Simulation summary

Formula  Symmetry  Method  Result
TiCr3Te8  R-3m  rev-vdW-DF2  magnetic moment per atom 0.6 μB/atom
MgZn7O8  C2  r²SCAN  cell length a 10.18 angstrom; length of lattice vector b 4.553 angstrom; cell length c 9.105 angstrom